{"formula": "MgV₅O₁₂", "sg": "C2", "case": "uniaxially strained by -1% along [100]", "xc": "DFT (r2SCAN)", "mean atomic volume [Å^3/atom]": 13.3}